Calculated properties

[SevenNet-0 (machine-learned potential)] Na₃Bi (P3̄c1, #165): formation energy per atom = -0.38 eV/atom; vs experiment: Na3Bi (hexagonal, P63/mmc): formation enthalpy -45.5 kcal/mol (298 K)